Calculated properties

Within DFT (PBEsol), Ca1 Ga2 O6 Ti1 [R3] is found to have a volume of 10.7 Å³ per atom.
Ag1 Ti1 [Pmma] was studied in LAK, where its density of states within about 0.2 eV of the Fermi level equals 0.705 states/eV per atom, its mean Fermi velocity equals 3.920 10⁵ m/s, its spin polarisation near the Fermi level equals -2.97 % and its largest spin moment on one atom equals 1.078 μB.
Within MACE-MPA-0 (machine-learned potential), NbRuNiAl [P4mm] is found to have an elastic constant C44 of 69.51 GPa, a Poisson's ratio (Hill average) of 0.362, a longitudinal speed of sound in a polycrystal of 5.783 km/s, a transverse speed of sound in a polycrystal of 2.689 km/s and an elastic Debye temperature of 371.6 K.
Within r2SCAN meta-GGA, Cu1 Mg1 Zr1 [P4/nmm] is found to have a density of states within about 0.2 eV of the Fermi level of 0.385 states/eV per atom, a Drude plasma energy (mean over directions) of 4.559 eV, a Drude plasma energy (in the basal plane) of 4.835 eV, a Drude plasma energy (along c) of 3.951 eV, a resistivity times mean free path, ρλ (mean over directions) of 15.63 10⁻¹⁶ Ω m² and a resistivity times mean free path, ρλ (in the basal plane) of 14.33 10⁻¹⁶ Ω m².
Bi3SbS3Te3 [Pm] was studied in rVV10, where its energy of formation equals -0.33 eV per atom.
Within N12, magnesium germanium arsenide [I-42d] is found to have an energy of formation of -0.17 eV per atom.
Ca1 Li1 N1 [P42/mmc] was studied in r2SCAN meta-GGA, where its density equals 2.189 g/cm³, its mean distance to the nearest neighbour equals 2.094 Å, its lattice constant a equals 3.796 Å, its lattice constant c equals 6.424 Å and its mean distance from the Ca site to its 4 nearest neighbours equals 2.487 Å.
Cu2 Hf1 [P6/mmm] (+0.75% (0001) biaxial strain) was studied in HSE06 hybrid DFT, where its calculated band gap equals 0.00 eV.